DFT results

According to transition-state theory on optB88-vdW//r2SCAN+rVV10, Mo(CO)6 adsorbed on a full inhibitor layer of benzenethiol (bound by PhSH → C6H5* + S* + ½ H2; 2.0 per nm²) on bare W(110) (1.48 nm² cell) (remark: not checked against measurements; with estimated vibrations) has a log10 of the rate constant of molecular desorption in s⁻¹ (150 °C) of 11.6.
According to ωB97M-V/SMD//B3LYP-D4 with no outer waters, VO(C6H5O2)(OH)(H2O)2⁺ (aq) (distorted octahedral, singlet, ligand bound by 1 phenolic O and 1 phenolic OH, protonated at coordinated phenolic O; ligand, in any protonation state: catecholate) has a Wiberg bond order from V to the ligand's phenolic O of 0.88, a Wiberg bond order from V to the ligand's phenolic OH of 0.13, a Wiberg bond order from V to oxo of 2.15, a Wiberg bond order from V to hydroxide of 0.98, a lowest Wiberg bond order from V to water of 0.29 and a highest Wiberg bond order from V to water of 0.33.
According to HSE06, a vacancy of C in 4H-SiC (space group P63mc) (4H polytype, charge +1, spin 1/2, on the quasi-cubic site of C, about Cs symmetry, nucleus: Si with 3 C at 1.86 to 1.90 Å, 3.24 Å from the atom with the most spin, mean of 2 alike) has a net spin on the atom (in its Voronoi cell) of 0.145 electrons, a net s spin on the atom (in its PAW sphere) of 0.013 electrons, a net p spin on the atom (in its PAW sphere) of 0.044 electrons and a net d spin on the atom (in its PAW sphere) of 0.006 electrons.
According to harmonic transition-state theory on RPBE//rev-vdW-DF2, the reaction Mo(NH2)F6* → Mo(HF)(NH)F5* on Mo/N-terminated β-Mo2N(001) (remark: only an estimate, as no saddle converged) has a log10 of the forward rate constant in s⁻¹ (200 °C) of 1.1, a log10 of the forward rate constant in s⁻¹ (300 °C) of 3.1 and a log10 of the forward rate constant in s⁻¹ (400 °C) of 4.6.
According to r2SCAN+rVV10, the reaction [C4H10O3P]H* + HfCl4 → [C4H10O3P]HfCl3* + HCl at a full inhibitor layer of butylphosphonic acid (bound by BuPO3H2 + OH* → PC4H10O3* + H2O; 3.3 per nm²) on amorphous HfO2 film surface with an areal OH density of 6.7/nm² (1.19 nm² surface unit cell) (remark: not checked against measurements; one patch of a glass that a learned potential made) has a reaction energy (from the separated reactants to the adsorbed products) of -0.77 eV.
At the LAK + Landauer transport level, S substituting for Si at the (131) twin boundary in C54 TiSi2 (2.74 solute atoms per nm², with a the shortest axis and c the longest) (remark: the same calculation in r2SCAN missed its lab check on pure metals' clean boundaries; may not be converged) shows a specific resistance added to the clean boundary's of 0.23 fΩ m², a specific resistance of 2.14 fΩ m², a mean electron reflection probability of 57.3 % and a Landauer conductance per area of 0.2681 ×10¹⁵ S/m².
According to PBE0-D3(BJ)/SMD//B3LYP-D4, the reaction of HCl with In(OH)F(H2O)–NHIn(OH)2(H2O) (model compound for InN) that cleaves the In–N linkage in aqueous solution (via initial addition of the incoming ligand to the metal, 1 M etchant as a preformed complex, 3 added explicit waters) (remark: this method missed its lab check; the metal has fewer neighbors than in many solids, so may react far more easily than its film; the metal may hold too few waters; ωB97M-V's barriers on metals are below measured ones; forms with a further bridge, which can be much lower, were left out) has a Gibbs energy barrier at 25 °C (largest rise from the reactants or any minimum reached first) of 65.9 kJ/mol and a log10 of the Eyring rate per bond in s⁻¹ (25 °C, 1 mol/L of preassociated etchant) of 1.2.
According to ωB97M-V//ωB97X-D3(BJ), gaseous Si(nPr)F3 (name: trifluoro(propyl)silane) (remark: the ion is at best metastable; a dipole-bound anion wouldn't show in this basis) has an adiabatic electron affinity of -0.91 eV.
According to HSE06 on r2SCAN geometries, an O atom (bonded to 2 In and 1 Ga at 1.80 to 2.26 Å) in non-crystalline In–Ga–Zn oxide with [In]:[Ga]:[Zn] = 1:2:1 (quenched sample no. 4, free of defects) (remark: such values missed their lab check; a learned potential made the glass) has a quadrupole coupling C_Q of ¹⁷O of 4.84 MHz.
At the r2SCAN+rVV10//rev-vdW-DF2 level, cyclo[CH2CHCHCHCHCH] adsorbed on Ru(0001) precovered with 9.8 O per nm² (1.02 nm² surface supercell) (remark: the same calculation in rev-vdW-DF2 missed its lab check on clean surfaces; an adsorbed state may be short-lived) shows a formation energy (against CH4(g) and H2(g)) of 5.39 eV and a change in adsorption energy from the clean surface (positive if weaker) of 0.98 eV.
According to r2SCAN-D4//ωB97X-D3(BJ), the gas-phase dissociation RuClBr2 → RuClBr + Br (remark: not checked against measurements) has a bond dissociation energy at 0 K of 2.37 eV.
At the PBEsol + Landauer transport level, the hcp Ru(0001) / 14.3 O atoms per nm² / CsCl-type RuAl(110) junction (bottom-to-top order, commensurate at 15:8 surface unit cells, ≤2% strain, close-packed directions aligned) (remark: the same calculation in r2SCAN missed its lab check on sharp joins of pure metals; an idealized interface; may not be converged; its magnetic state is unsure; a lower structure may exist) shows a specific resistance of 2.26 fΩ m², a mean electron reflection probability (incident from the lower Ru) of 79.4 %, a mean electron reflection probability (incident from the upper RuAl) of 74.9 % and a Landauer conductance per area of 0.3417 ×10¹⁵ S/m².
At the LAK on r2SCAN geometries level, an In atom (bonded to 6 O and 1 H; to 6 O without the defect; 2.05 Å from the defect) at interstitial H (charge -1; as H on metal; nearest metals In at 1.7 Å, In at 2.1 Å, In at 3.1 Å, Ga at 3.2 Å and Ga at 3.4 Å) in non-crystalline In–Ga–Zn oxide with [In]:[Ga]:[Zn] = 4:1:1 (remark: such values missed their lab check, which had only other elements; a learned potential made the glass; usually not the lowest form at this charge) shows a quadrupole coupling C_Q of ¹¹⁵In of -193 MHz.
According to HSE06 on r2SCAN+rVV10 geometries, layered h-Al0.75Sc0.25N (constrained flat) doped with 4.17 cat.% Zn and with O on 4.17% of the anion sites (fully relaxed, single Al34Sc12Zn2N46O2 SQS) (remark: not checked against measurements) has an energy relative to the wurtzite phase of 128.9 meV per formula unit.
According to HISS, N on O's site in amorphous In-Ga-Zn oxide (In:Ga:Zn = 1:1:2) (at an O site originally bonded to Zn at 1.97 Å, In at 2.12 Å, In at 2.17 Å, In at 2.30 Å) (remark: a learned potential made the glass; not checked against measurements, and a related check on crystals missed; one site in one model) has a transition level below conduction band (+1/-1) of 1.39 eV and a transition level above valence band (+1/-1) of 1.98 eV.
According to r2SCAN, polar Pca2₁ Hf0.5Zr0.5O2 containing Ba on 3.12% of cation sites together with compensating O-site vacancies on 1.56% of O sites (ε_biax = -2%, (111) film, one Zr16Hf15BaO63 SQS, monodomain, axes: 1 long, 3 along P (P = 0 in fluorite)) (remark: not checked against measurements) has an elastic constant C11 of 400 GPa, an elastic constant C22 of 376 GPa, an elastic constant C33 of 372 GPa, an elastic constant C23 of 125 GPa, an elastic constant C13 of 124 GPa and an elastic constant C12 of 156 GPa.